DFT results

Q: What does rev-vdW-DF2 give for the band of the Si-O stretch of O bonded to Si and Sn (mixed with the Sn-O stretch of O bonded to Si and Sn; one mode per cell) at the reacting site after the step O-SiMe3* + Sn(NMe2)4 → O-Sn(NMe2)3* + SiMe3(NMe2) (earlier: SiMe3(NMe2) binds at O-H and loses NMe2 as HNMe2) on α-cristobalite SiO2(101) with 4.9 single silanols per nm² (1.6 nm² cell) (remark: the product may have lower forms)?
A: The mean internuclear distance r of the bonds taking part in the stretch is 1.612 Å.